Relaxed structures from a DFT study of these cases:
- an O vacancy with added F near the interface of amorphous Al2O3 on β-Ga2O3(-201)
- an O vacancy near the interface of amorphous Al2O3 on β-Ga2O3(-201)

They can include metastable forms and reference structures, such as a clean host or a free molecule. Learned potentials proposed many of the starting structures, and made any amorphous part.

A periodic cell (Al48FGa60O161, charge +1), relaxed in r2SCAN:
270
Lattice="10.5862 0 0 0.3246 10.5813 0 0 0 25.3893" pbc="T T T"
Al 0.474 9.934 0.03
Ga 5.973 8.681 0.098
Ga 3.691 6.663 0.225
Ga 7.848 0.143 0.435
Ga 9.892 2.259 0.354
Ga 1.724 4.246 0.402
O 3.407 4.856 0.812
O 5.46 6.944 0.773
O 1.016 2.679 1.042
O 0.432 5.521 1.048
O 7.611 9.067 1.009
O 4.771 9.959 1.09
O 9.605 0.474 1.179
O 6.208 4.022 1.186
O 8.404 6.131 1.163
O 6.666 1.434 1.278
O 3.878 1.903 1.264
O 2.614 7.698 1.276
O 10.495 8.495 1.309
O 1.858 10.431 1.312
O 8.794 3.381 1.397
Ga 6.453 5.888 2.031
Ga 4.34 3.766 2.108
Ga 2.082 1.609 2.232
Ga 1.046 7.183 2.244
Ga 8.696 8.023 2.183
Ga 3.213 9.276 2.178
Ga 5.068 0.795 2.449
Ga 7.274 2.898 2.524
Ga 9.375 4.946 2.485
Ga 10.85 10.111 2.633
O 4.94 5.316 3.137
O 2.763 3.215 3.168
O 7.125 7.362 3.15
O 3.32 0.376 3.307
O 9.901 6.712 3.257
O 5.507 2.524 3.352
O 7.671 4.637 3.372
O 2.078 6.031 3.425
O 4.295 8.184 3.413
O 1.496 8.832 3.409
O 9.261 9.446 3.448
O 0.635 1.084 3.479
O 6.467 10.247 3.507
O 8.338 1.757 3.609
O 10.526 3.921 3.553
Ga 3.784 6.499 3.972
Ga 5.991 8.53 4.024
Ga 1.657 4.363 4.075
Ga 7.801 0.094 4.17
Ga 10.02 2.263 4.165
Ga 9.754 6.883 5.135
Ga 3.191 0.519 5.167
Ga 5.376 2.647 5.216
Ga 7.561 4.769 5.226
Ga 1.38 8.954 5.255
O 4.896 0.953 5.721
O 9.27 5.205 5.728
O 0.85 7.277 5.742
O 7.078 3.078 5.758
O 3.067 9.428 5.756
O 4.219 3.844 5.948
O 1.49 4.488 5.939
O 3.664 6.606 5.874
O 8.604 8.056 5.949
O 5.861 8.708 5.904
O 7.685 0.257 6.006
O 2.059 1.716 5.97
O 9.872 2.391 6.008
O 6.404 5.963 5.951
O 10.79 10.169 5.982
Ga 0.503 1.134 6.997
Ga 8.104 2.026 7.026
Ga 2.676 3.253 6.983
Ga 10.288 4.143 6.996
Ga 4.848 5.383 6.955
Ga 1.896 6.233 6.964
Ga 7.05 7.488 6.966
Ga 4.096 8.351 6.951
Ga 9.232 9.587 6.993
Ga 6.252 10.481 6.983
O 9.314 0.775 8.014
O 6.543 1.443 8.017
O 0.916 2.901 8.002
O 8.729 3.571 8.024
O 3.102 5.022 7.994
O 0.347 5.659 8.013
O 5.274 7.123 7.984
O 2.523 7.778 7.964
O 7.456 9.226 7.996
O 4.714 9.889 7.989
O 1.539 0.064 8.226
O 3.72 2.191 8.215
O 5.888 4.319 8.219
O 8.079 6.422 8.222
O 10.265 8.523 8.226
Ga 3.238 0.506 8.77
Ga 5.399 2.645 8.801
Ga 7.572 4.759 8.813
Ga 9.774 6.847 8.796
Ga 1.379 8.959 8.778
Ga 5.159 7.251 9.85
Ga 9.184 0.909 9.87
Ga 0.781 3.044 9.859
Ga 2.971 5.152 9.863
Ga 7.335 9.361 9.856
O 0.294 1.359 10.419
O 2.48 3.47 10.418
O 4.661 5.585 10.447
O 6.849 7.684 10.435
O 9.021 9.808 10.431
O 3.115 0.642 10.633
O 8.026 2.107 10.648
O 10.205 4.234 10.642
O 3.99 8.44 10.615
O 1.24 9.093 10.638
O 6.177 10.567 10.626
O 5.284 2.773 10.667
O 7.459 4.887 10.682
O 1.813 6.341 10.662
O 9.653 6.986 10.663
Ga 1.338 0.279 11.629
Ga 4.624 9.98 11.625
Ga 6.467 1.527 11.655
Ga 3.523 2.412 11.67
Ga 8.654 3.652 11.666
Ga 5.684 4.526 11.721
Ga 0.248 5.766 11.683
Ga 7.877 6.621 11.706
Ga 2.442 7.872 11.661
Ga 10.074 8.733 11.663
O 1.977 1.804 12.649
O 10.688 10.285 12.645
O 4.729 1.176 12.732
O 4.115 3.957 12.685
O 6.314 6.061 12.72
O 8.522 8.156 12.679
O 2.856 9.614 12.665
O 6.914 3.289 12.759
O 9.1 5.409 12.779
O 0.666 7.539 12.783
O 5.652 8.905 12.843
O 7.493 0.45 12.866
O 9.696 2.582 12.854
O 1.283 4.691 12.864
O 3.442 6.852 12.957
Ga 9.199 0.902 13.362
Ga 0.814 3.006 13.375
Ga 7.345 9.338 13.377
Ga 2.953 5.156 13.469
Ga 5.142 7.258 13.473
Al 2.756 9.752 14.429
Al 4.654 1.21 14.531
Al 6.875 3.376 14.555
Al 9.116 5.487 14.595
Al 0.528 7.658 14.591
O 4.418 10.15 14.942
O 1.263 0.275 15.145
O 6.295 1.755 15.065
O 8.533 3.868 15.094
O 10.743 5.992 15.117
O 9.027 0.996 15.208
O 0.739 2.951 15.215
O 5.661 4.517 15.245
O 2.122 8.26 15.158
O 7.245 9.438 15.236
O 2.874 5.072 15.284
O 5.302 7.351 15.328
O 3.513 2.313 15.357
O 7.977 6.635 15.364
O 9.944 8.771 15.409
Al 7.229 0.527 16.049
Al 1.849 1.74 16.015
Al 6.382 6.046 15.975
Al 4.033 3.897 16.11
Al 9.7 2.797 16.189
Al 5.504 9.018 16.163
Al 10.477 10.386 16.168
Al 1.331 5.177 16.445
Al 8.427 8.227 16.387
O 5.601 0.095 17.026
Al 2.296 8.325 16.96
O 0.094 1.415 17.119
F 8.13 2.408 17.108
O 10.43 4.218 17.19
O 6.732 8.097 17.34
O 3.911 9.038 17.261
O 8.66 10.306 17.262
O 2.547 4.125 17.418
O 1.477 6.798 17.35
O 0.997 9.485 17.449
O 2.585 1.036 17.546
O 6.811 5.327 17.532
O 4.997 3.546 17.68
O 9.297 7.216 17.698
Al 4.062 0.129 17.895
Al 1.05 0.452 18.285
Al 8.202 5.99 18.376
Al 6.702 3.689 18.572
Al 3.7 4.124 18.724
Al 0.309 7.447 18.699
Al 7.762 0.498 18.856
Al 10.185 4.13 18.926
O 8.438 4.319 19.045
O 6.614 1.877 19.064
Al 6.595 8.277 19.113
O 3.998 5.617 19.596
O 10.686 5.769 19.561
O 2.048 7.966 19.607
O 4.355 0.448 19.651
O 7.481 6.848 19.738
O 4.886 8.34 19.711
O 7.5 9.629 19.743
O 9.108 0.692 19.911
O 0.42 2.889 19.866
O 10.258 8.602 19.929
O 1.136 0.198 19.955
O 3.439 2.927 20.007
Al 3.526 7.214 20.116
Al 5.169 2.077 20.17
O 5.849 3.911 20.269
Al 1.897 3.062 20.826
Al 4.385 9.714 20.778
Al 10.494 1.285 20.91
Al 1.193 9.133 20.85
Al 9.032 9.605 20.894
Al 5.057 5.319 21.145
Al 0.32 5.823 21.309
Al 7.995 6.507 21.4
O 1.667 4.665 21.655
O 4.085 6.834 21.776
O 2.898 9.423 21.756
O 5.491 1.632 21.909
O 9.236 5.241 21.852
O 8.643 8.038 21.946
O 10.587 10.245 21.929
O 1.542 1.822 21.963
O 6.395 6.209 22.027
O 0.909 7.324 21.996
O 5.523 9.365 22.07
O 9.475 2.215 22.243
O 8.135 10.566 22.322
O 4.349 4.304 22.514
Al 6.152 0.117 22.72
Al 5.48 7.642 22.797
Al 5.574 3.098 22.939
Al 8.887 3.739 22.907
Al 2.728 4.772 23.092
Al 9.257 0.65 23.228
O 7.168 3.694 23.482
Al 3.105 9.414 23.549
Al 1.744 1.732 23.683
Al 1.005 7.359 23.73
Al 8.633 8.283 23.696
O 6.912 7.948 23.967
O 3.064 0.537 24.091
O 2.155 3.423 24.109
O 2.262 6.126 24.171
O 9.887 7.036 24.242
O 4.279 8.165 24.165
O 1.534 8.948 24.259
O 0.241 1.035 24.359
O 9.752 4.141 24.413
O 9.416 9.729 24.407
O 5.261 2.413 24.505
O 6.186 10.515 24.471
O 8.259 1.671 24.683
Al 4.474 0.923 25.195
Al 6.853 2.855 25.233
Al 9.603 5.656 25.303

A periodic cell (Al48FGa60O161, net moment 1 μB), relaxed in r2SCAN:
270
Lattice="10.5862 0 0 0.3246 10.5813 0 0 0 25.3893" pbc="T T T"
Al 0.47 9.927 0.035
Ga 5.971 8.681 0.124
Ga 3.687 6.65 0.224
Ga 7.837 0.145 0.427
Ga 9.884 2.249 0.355
Ga 1.702 4.227 0.45
O 3.395 4.846 0.8
O 5.457 6.938 0.768
O 7.617 9.068 1.013
O 0.997 2.657 1.067
O 6.214 4.013 1.138
O 0.416 5.511 1.059
O 4.769 9.951 1.086
O 9.596 0.468 1.173
O 6.654 1.434 1.239
O 3.89 1.908 1.224
O 8.398 6.131 1.152
O 2.611 7.694 1.266
O 10.496 8.492 1.299
O 1.854 10.425 1.304
O 8.819 3.387 1.396
Ga 6.465 5.881 2.015
Ga 4.349 3.756 2.083
Ga 2.084 1.596 2.23
Ga 1.048 7.183 2.245
Ga 8.697 8.021 2.184
Ga 3.218 9.27 2.165
Ga 5.071 0.789 2.416
Ga 7.277 2.896 2.474
Ga 9.386 4.945 2.482
Ga 10.849 10.108 2.634
O 2.767 3.209 3.144
O 4.947 5.306 3.112
O 7.126 7.358 3.141
O 9.904 6.713 3.25
O 3.323 0.379 3.288
O 5.512 2.52 3.322
O 7.669 4.634 3.348
O 2.085 6.024 3.415
O 4.296 8.181 3.403
O 1.499 8.827 3.4
O 9.262 9.444 3.445
O 0.635 1.075 3.48
O 6.464 10.248 3.493
O 8.333 1.759 3.584
O 10.532 3.921 3.558
Ga 3.795 6.489 3.96
Ga 5.993 8.529 4.016
Ga 1.67 4.354 4.071
Ga 7.798 0.098 4.157
Ga 10.015 2.261 4.152
Ga 9.759 6.88 5.129
Ga 3.2 0.519 5.152
Ga 5.384 2.646 5.187
Ga 7.563 4.766 5.203
Ga 1.389 8.95 5.246
O 4.903 0.955 5.713
O 7.081 3.078 5.749
O 9.27 5.203 5.724
O 0.856 7.274 5.739
O 3.075 9.43 5.75
O 4.227 3.841 5.931
O 1.497 4.485 5.934
O 6.411 5.962 5.938
O 3.671 6.604 5.866
O 8.612 8.055 5.945
O 5.867 8.71 5.898
O 7.692 0.259 5.997
O 2.067 1.714 5.959
O 9.874 2.386 5.998
O 10.799 10.164 5.976
Ga 4.857 5.379 6.937
Ga 4.105 8.349 6.942
Ga 0.511 1.131 6.98
Ga 8.11 2.025 7.015
Ga 2.687 3.249 6.967
Ga 10.294 4.14 6.984
Ga 1.906 6.229 6.956
Ga 7.057 7.486 6.952
Ga 9.24 9.586 6.981
Ga 6.259 10.481 6.973
O 9.323 0.771 8.007
O 6.555 1.437 8.018
O 0.926 2.895 7.992
O 8.74 3.565 8.024
O 3.113 5.018 7.987
O 0.357 5.653 8.012
O 5.285 7.12 7.976
O 2.535 7.774 7.965
O 7.466 9.226 7.99
O 4.725 9.886 7.99
O 1.542 0.069 8.23
O 3.723 2.195 8.218
O 5.89 4.323 8.219
O 8.081 6.427 8.224
O 10.268 8.529 8.231
Ga 3.246 0.504 8.76
Ga 5.409 2.644 8.789
Ga 7.579 4.758 8.799
Ga 9.782 6.846 8.784
Ga 1.387 8.959 8.769
Ga 0.796 3.039 9.841
Ga 2.983 5.15 9.849
Ga 5.17 7.25 9.835
Ga 7.349 9.358 9.842
Ga 9.2 0.903 9.855
O 0.303 1.363 10.435
O 2.487 3.474 10.431
O 6.854 7.688 10.448
O 9.028 9.812 10.448
O 4.667 5.591 10.458
O 3.13 0.642 10.633
O 10.223 4.227 10.642
O 4.005 8.436 10.623
O 1.25 9.096 10.641
O 6.197 10.559 10.64
O 8.045 2.096 10.657
O 5.298 2.771 10.666
O 7.469 4.883 10.681
O 1.829 6.339 10.667
O 9.664 6.986 10.661
Ga 1.352 0.276 11.623
Ga 6.484 1.521 11.647
Ga 8.673 3.646 11.646
Ga 4.636 9.977 11.615
Ga 3.542 2.407 11.658
Ga 5.698 4.523 11.707
Ga 0.262 5.763 11.663
Ga 7.892 6.617 11.694
Ga 2.454 7.873 11.652
Ga 10.088 8.733 11.659
O 4.747 1.177 12.737
O 2.006 1.792 12.664
O 4.134 3.95 12.694
O 6.334 6.051 12.734
O 8.541 8.146 12.69
O 2.868 9.614 12.667
O 10.704 10.281 12.667
O 6.931 3.28 12.754
O 9.119 5.405 12.767
O 0.675 7.544 12.787
O 7.501 0.456 12.897
O 9.709 2.588 12.866
O 1.287 4.699 12.872
O 5.657 8.912 12.86
O 3.446 6.859 12.967
Ga 0.836 3.003 13.349
Ga 9.214 0.905 13.364
Ga 2.966 5.156 13.449
Ga 7.36 9.331 13.362
Ga 5.154 7.256 13.454
Al 2.761 9.755 14.423
Al 4.665 1.21 14.524
Al 6.901 3.362 14.531
Al 9.148 5.487 14.564
Al 0.534 7.673 14.583
O 4.421 10.154 14.951
O 6.306 1.752 15.083
O 8.565 3.871 15.08
O 10.759 6.005 15.123
O 1.271 0.275 15.156
O 9.036 1.04 15.227
O 0.781 2.948 15.202
O 5.685 4.498 15.244
O 2.124 8.269 15.163
O 7.259 9.412 15.24
O 2.892 5.072 15.271
O 8.002 6.637 15.323
O 5.315 7.339 15.324
O 3.543 2.317 15.377
O 9.946 8.781 15.429
Al 6.414 6.04 15.928
Al 7.204 0.48 16.038
Al 1.88 1.732 16.001
Al 9.756 2.809 16.142
Al 4.058 3.912 16.104
Al 5.503 9 16.165
Al 10.47 10.404 16.188
Al 1.369 5.195 16.435
Al 8.438 8.168 16.36
O 5.604 0.078 17.029
Al 2.293 8.342 16.961
O 0.084 1.436 17.13
F 8.046 2.565 17.104
O 10.482 4.212 17.183
O 1.49 6.805 17.349
O 6.754 8.074 17.339
O 3.915 9.033 17.26
O 8.659 10.395 17.281
O 2.634 4.175 17.425
O 6.92 5.282 17.443
O 2.59 1.042 17.547
O 1.001 9.505 17.456
O 5.087 3.549 17.703
O 9.311 7.199 17.699
Al 4.063 0.12 17.902
Al 6.912 3.541 18.22
Al 1.05 0.473 18.297
Al 8.229 5.97 18.394
Al 3.772 4.127 18.737
Al 0.332 7.43 18.71
Al 7.772 0.49 18.895
Al 10.226 4.114 18.923
O 8.467 4.282 19.022
O 6.647 1.917 19.085
Al 6.614 8.259 19.119
O 4.382 0.441 19.639
O 4.147 5.576 19.649
O 10.699 5.755 19.56
O 2.084 7.916 19.617
O 7.485 6.815 19.742
O 4.908 8.345 19.696
O 7.527 9.609 19.746
O 0.467 2.872 19.849
O 9.138 0.687 19.916
O 10.286 8.588 19.929
O 1.161 0.178 19.958
O 3.472 2.928 19.994
Al 3.588 7.189 20.118
Al 5.209 2.063 20.235
Al 1.933 3.063 20.832
Al 4.419 9.719 20.793
Al 10.528 1.269 20.927
O 5.827 3.729 20.876
Al 1.225 9.107 20.863
Al 9.061 9.588 20.914
Al 5.029 5.302 21.315
Al 0.327 5.822 21.316
Al 7.989 6.496 21.421
O 1.665 4.658 21.666
O 9.243 5.236 21.835
O 4.09 6.86 21.79
O 2.921 9.427 21.758
O 5.425 1.476 21.925
O 10.607 10.23 21.93
O 1.566 1.817 21.96
O 0.909 7.33 21.997
O 8.652 8.028 21.951
O 6.402 6.228 22.073
O 5.56 9.314 22.064
O 9.501 2.206 22.233
O 8.151 10.558 22.314
Al 6.166 0.069 22.74
Al 5.619 3.122 22.737
O 4.291 4.374 22.705
Al 5.484 7.643 22.83
Al 8.899 3.729 22.898
Al 9.261 0.648 23.236
Al 2.662 4.75 23.168
O 7.193 3.691 23.458
Al 3.105 9.409 23.559
Al 1.74 1.715 23.69
Al 0.99 7.364 23.737
Al 8.631 8.273 23.71
O 6.917 7.952 23.988
O 3.062 0.529 24.089
O 2.074 3.402 24.145
O 2.214 6.132 24.193
O 9.878 7.026 24.239
O 4.273 8.163 24.172
O 1.528 8.951 24.252
O 0.239 1.02 24.355
O 5.277 2.403 24.376
O 9.759 4.141 24.397
O 9.418 9.721 24.401
O 6.198 10.491 24.484
O 8.265 1.665 24.663
Al 4.496 0.962 25.144
Al 6.819 2.87 25.14
Al 9.595 5.642 25.302

A periodic cell (Al48FGa60O161, charge +1), relaxed in r2SCAN:
270
Lattice="10.5862 0 0 0.3246 10.5813 0 0 0 25.3893" pbc="T T T"
Al 0.464 9.933 0.035
Ga 5.967 8.683 0.127
Ga 3.68 6.657 0.223
Ga 7.833 0.146 0.429
Ga 9.88 2.257 0.356
Ga 1.695 4.235 0.446
O 3.385 4.854 0.818
O 5.449 6.943 0.784
O 7.607 9.074 1.031
O 0.991 2.669 1.082
O 0.406 5.516 1.074
O 4.763 9.952 1.101
O 9.592 0.471 1.183
O 3.885 1.912 1.234
O 6.209 4.016 1.15
O 8.39 6.135 1.166
O 6.648 1.433 1.257
O 2.609 7.693 1.282
O 10.489 8.493 1.313
O 1.85 10.429 1.315
O 8.82 3.388 1.417
Ga 6.459 5.884 2.021
Ga 4.343 3.76 2.087
Ga 2.079 1.6 2.233
Ga 1.042 7.184 2.248
Ga 8.692 8.024 2.189
Ga 3.215 9.274 2.167
Ga 5.07 0.79 2.416
Ga 7.272 2.897 2.477
Ga 9.383 4.946 2.486
Ga 10.844 10.11 2.635
O 4.942 5.307 3.127
O 2.767 3.208 3.163
O 7.122 7.36 3.157
O 3.319 0.384 3.297
O 5.507 2.524 3.332
O 9.897 6.714 3.262
O 7.665 4.636 3.359
O 2.076 6.029 3.43
O 4.288 8.186 3.419
O 1.492 8.83 3.41
O 0.631 1.076 3.491
O 9.259 9.445 3.459
O 6.456 10.255 3.509
O 8.325 1.765 3.6
O 10.525 3.928 3.575
Ga 3.788 6.493 3.957
Ga 5.988 8.534 4.015
Ga 1.664 4.355 4.072
Ga 7.794 0.101 4.158
Ga 10.01 2.263 4.151
Ga 9.756 6.882 5.133
Ga 3.196 0.521 5.153
Ga 5.38 2.648 5.19
Ga 7.56 4.768 5.207
Ga 1.385 8.953 5.25
O 4.896 0.96 5.721
O 9.264 5.208 5.733
O 0.85 7.279 5.748
O 7.074 3.083 5.758
O 3.069 9.435 5.757
O 4.226 3.841 5.941
O 1.496 4.487 5.938
O 6.41 5.962 5.947
O 3.668 6.606 5.867
O 5.864 8.71 5.901
O 7.688 0.259 6
O 2.065 1.715 5.966
O 9.872 2.389 6.001
O 8.61 8.055 5.952
O 10.796 10.165 5.985
Ga 4.853 5.381 6.94
Ga 4.102 8.351 6.94
Ga 0.507 1.134 6.983
Ga 8.107 2.026 7.014
Ga 2.683 3.251 6.971
Ga 10.291 4.141 6.984
Ga 1.903 6.231 6.955
Ga 7.054 7.488 6.955
Ga 9.235 9.588 6.984
Ga 6.256 10.483 6.972
O 9.319 0.775 8.008
O 6.551 1.44 8.017
O 0.921 2.899 7.993
O 8.736 3.568 8.023
O 3.108 5.022 7.988
O 0.353 5.655 8.01
O 5.279 7.124 7.977
O 2.531 7.777 7.963
O 7.461 9.228 7.991
O 4.722 9.888 7.988
O 1.541 0.07 8.227
O 3.721 2.196 8.216
O 5.888 4.324 8.218
O 8.079 6.427 8.223
O 10.267 8.529 8.229
Ga 3.243 0.506 8.757
Ga 5.406 2.646 8.786
Ga 7.576 4.76 8.796
Ga 9.779 6.848 8.781
Ga 1.384 8.961 8.766
Ga 0.793 3.042 9.843
Ga 5.167 7.253 9.836
Ga 7.345 9.361 9.844
Ga 9.197 0.907 9.858
Ga 2.98 5.153 9.851
O 0.302 1.363 10.422
O 2.486 3.475 10.418
O 4.666 5.592 10.446
O 6.853 7.689 10.435
O 9.027 9.813 10.435
O 3.128 0.643 10.625
O 8.04 2.102 10.646
O 10.219 4.231 10.632
O 4.001 8.441 10.614
O 1.248 9.098 10.633
O 6.193 10.564 10.629
O 5.296 2.772 10.658
O 7.467 4.885 10.673
O 1.825 6.344 10.657
O 9.662 6.988 10.653
Ga 1.349 0.279 11.62
Ga 6.481 1.524 11.646
Ga 8.67 3.649 11.645
Ga 4.634 9.981 11.615
Ga 3.539 2.411 11.654
Ga 5.696 4.526 11.703
Ga 0.258 5.767 11.662
Ga 7.888 6.621 11.69
Ga 2.45 7.877 11.651
Ga 10.084 8.736 11.655
O 2 1.8 12.646
O 4.744 1.179 12.728
O 6.928 3.284 12.745
O 4.129 3.956 12.677
O 6.328 6.057 12.716
O 8.534 8.153 12.674
O 2.865 9.617 12.659
O 10.698 10.287 12.65
O 9.71 2.586 12.849
O 9.115 5.408 12.758
O 0.673 7.547 12.779
O 5.66 8.911 12.844
O 7.504 0.455 12.881
O 1.289 4.698 12.857
O 3.447 6.858 12.953
Ga 0.833 3.006 13.349
Ga 9.213 0.908 13.366
Ga 2.963 5.158 13.448
Ga 7.357 9.335 13.365
Ga 5.151 7.26 13.453
Al 2.76 9.756 14.422
Al 4.663 1.211 14.522
Al 6.899 3.365 14.528
Al 9.145 5.49 14.562
Al 0.533 7.675 14.584
O 4.422 10.153 14.937
O 1.269 0.28 15.144
O 6.306 1.753 15.07
O 8.565 3.871 15.067
O 10.759 6.004 15.111
O 9.034 1.04 15.22
O 0.778 2.95 15.195
O 5.683 4.503 15.233
O 2.123 8.27 15.157
O 7.256 9.418 15.234
O 2.889 5.073 15.265
O 7.998 6.641 15.312
O 5.315 7.342 15.314
O 3.54 2.319 15.367
O 9.943 8.784 15.421
Al 6.413 6.045 15.928
Al 7.198 0.485 16.041
Al 1.877 1.733 15.999
Al 9.754 2.813 16.142
Al 4.056 3.914 16.104
Al 5.498 9.003 16.164
Al 10.464 10.405 16.19
Al 1.367 5.198 16.437
Al 8.437 8.169 16.361
O 5.598 0.084 17.02
Al 2.29 8.345 16.961
O 0.083 1.44 17.124
F 8.039 2.565 17.091
O 10.48 4.214 17.179
O 1.484 6.809 17.344
O 6.748 8.075 17.334
O 3.913 9.037 17.254
O 8.657 10.398 17.278
O 2.634 4.179 17.42
O 6.923 5.283 17.437
O 0.999 9.511 17.45
O 2.588 1.045 17.543
O 5.085 3.554 17.696
O 9.307 7.2 17.696
Al 4.061 0.124 17.905
Al 6.909 3.541 18.215
Al 1.048 0.478 18.297
Al 8.229 5.968 18.395
Al 3.771 4.128 18.735
Al 0.329 7.429 18.712
Al 7.767 0.491 18.897
Al 10.223 4.113 18.921
O 8.464 4.278 19.019
O 6.642 1.919 19.082
Al 6.61 8.257 19.119
O 4.38 0.441 19.641
O 10.693 5.755 19.559
O 2.08 7.916 19.616
O 4.144 5.576 19.652
O 7.482 6.813 19.741
O 4.904 8.344 19.699
O 7.522 9.608 19.745
O 0.463 2.87 19.848
O 9.131 0.687 19.922
O 10.282 8.588 19.931
O 1.155 0.18 19.958
O 3.47 2.928 19.992
Al 3.584 7.188 20.12
Al 5.207 2.063 20.239
Al 1.931 3.063 20.83
Al 4.415 9.719 20.795
Al 10.523 1.27 20.928
O 5.823 3.728 20.885
Al 1.222 9.11 20.861
Al 9.056 9.587 20.914
Al 5.024 5.302 21.318
Al 0.323 5.821 21.316
Al 7.985 6.495 21.421
O 1.661 4.657 21.667
O 9.24 5.236 21.842
O 4.084 6.86 21.796
O 2.915 9.427 21.761
O 5.421 1.476 21.932
O 10.603 10.231 21.935
O 1.563 1.818 21.961
O 0.906 7.326 22.001
O 8.647 8.027 21.952
O 6.398 6.23 22.077
O 5.548 9.315 22.076
O 9.497 2.207 22.242
O 8.145 10.553 22.325
Al 6.159 0.068 22.747
Al 5.615 3.124 22.739
O 4.287 4.377 22.713
Al 5.479 7.641 22.832
Al 8.895 3.732 22.904
Al 9.257 0.648 23.236
Al 2.657 4.752 23.167
O 7.189 3.695 23.467
Al 3.1 9.408 23.56
Al 1.735 1.717 23.689
Al 0.983 7.365 23.739
Al 8.625 8.279 23.707
O 6.912 7.954 23.996
O 3.054 0.529 24.097
O 2.067 3.405 24.151
O 2.205 6.129 24.207
O 9.871 7.031 24.248
O 4.265 8.158 24.184
O 1.524 8.95 24.262
O 0.235 1.025 24.364
O 5.271 2.408 24.384
O 9.751 4.141 24.414
O 9.411 9.725 24.412
O 6.192 10.493 24.497
O 8.258 1.671 24.679
Al 4.488 0.968 25.145
Al 6.812 2.876 25.139
Al 9.587 5.649 25.308
